Simulation summary

We ran DFT-HSE06 on As on Si's site next to Sc on Si's site in 4H-SiC (space group P63mc) (4H polytype, charge +1, spin 1/2, on the hexagonal site of Si and the quasi-cubic site of Si, about Cs symmetry, nucleus: C with 3 Si at 1.86 to 1.88 Å and 1 Sc at 2.16 Å, with the most spin) and found that its principal ¹³C hyperfine coupling constant of smallest magnitude is 8.28 MHz, its middle principal component of the carbon-13 HFC tensor (ordered by magnitude) is 8.35 MHz, its ¹³C hyperfine principal value Azz (largest in magnitude) is 172 MHz and its part of the ¹³C hyperfine constant a_iso due to core-electron spin polarization is -62.9 MHz.
When Ge on C's site next to O on C's site in C (space group Fd-3m) (charge -1, spin 1/2, about C1 symmetry, nucleus: C with 3 C at 1.47 to 1.55 Å and 1 Ge at 2.24 Å, 2.94 Å from the atom with the most spin) is calculated with DFT-HSE06, the principal ¹³C hyperfine coupling constant of smallest magnitude is 25.1 MHz, the middle principal component of the carbon-13 HFC tensor (ordered by magnitude) is 25.5 MHz, the ¹³C hyperfine principal value Azz (largest in magnitude) is 40.0 MHz and the part of the ¹³C hyperfine constant a_iso due to core-electron spin polarization is -4.82 MHz.